Simulation summary

| Formula | Space group | Functional | Re ε$_r$ at 633 nm wavelength | ε$_2$ at 633 nm |
|---|---|---|---|---|
| Pd3Pt2Cu6 | R-3m | r2SCAN | -12 | 16 |
| CoSn$_2$ intermetallic | #225 | r2SCAN | 14 | 24 |
| copper aluminum silicide (Cu$_5$Al$_2$Si) | #55 | r2SCAN | -12 | 21 |
| SrMg$_4$In$_8$ intermetallic | #139 | r2SCAN | -21 | 26 |
| Pd2TaGa | P4/mmm | r2SCAN | -5.5 | 14 |
| palladium platinum boride (PdPtB) | #31 | r2SCAN | 8.3 | 17 |
| Zr$_2$RhAl$_3$ intermetallic | #166 | r2SCAN | -6.1 | 19 |
| CaAuInAl intermetallic | #36 | r2SCAN | -0.86 | 22 |
| barium palladium phosphide (BaPd$_8$P$_4$) | #87 | r2SCAN | -7.1 | 15 |
| La$_2$ScAl intermetallic | #11 | r2SCAN | -3.8 | 22 |
| La$_2$AuGaAl$_6$ intermetallic | #99 | r2SCAN | -4.2 | 28 |
| Ti$_2$NiIr intermetallic | #225 | r2SCAN | 7.2 | 11 |
| LaRuZn$_2$ intermetallic | #15 | r2SCAN | -0.22 | 26 |
| Hf$_2$Ta$_3$Ru intermetallic | #194 | r2SCAN | -4.6 | 34 |
| Pd$_5$Bi$_2$ intermetallic | #66 | r2SCAN | -7.0 | 26 |
| magnesium nickel iridium germanide (Mg$_2$NiIr$_3$Ge$_4$) | #115 | r2SCAN | -2.9 | 21 |
| ZrAgSn intermetallic | #186 | r2SCAN | 5.5 | 17 |
| MnPt3 | P63/mmc | r2SCAN | -6.3 | 19 |
| LuNiAl intermetallic | #189 | r2SCAN | 3.0 | 17 |
| indium arsenide (In$_2$As) | #164 | r2SCAN+rVV10 | -2.8 | 37 |
| YAg$_2$Sn$_2$ intermetallic | #139 | r2SCAN | -1.3 | 18 |
| Sc4RuIr3 | I4/mmm | r2SCAN | -8.1 | 13 |
| titanium zinc oxide (Ti$_3$ZnO) | #63 | r2SCAN | 1.9 | 23 |
| zirconium aluminum oxide (Zr$_3$AlO) | #63 | r2SCAN | 4.6 | 19 |
| TiRhIn intermetallic | #189 | r2SCAN | 2.1 | 30 |
| palladium copper antimonide (Pd$_4$CuSb$_2$) | #123 | r2SCAN | -5.1 | 6.4 |
| Li$_3$Au$_5$ intermetallic | #65 | r2SCAN | -15 | 9.0 |
| YNbGa intermetallic | #129 | r2SCAN | -0.44 | 18 |
| tin germanide (SnGe) | #216 | r2SCAN | 10 | 17 |
| calcium palladium telluride (Ca$_2$Pd$_6$Te) | #12 | r2SCAN | -1.4 | 13 |
| La$_8$Bi$_3$Te$_4$Se | #166 | r2SCAN+rVV10 | 6.8 | 5.3 |
| Ir$_6$ZnGa$_5$ intermetallic | #65 | r2SCAN | 3.2 | 17 |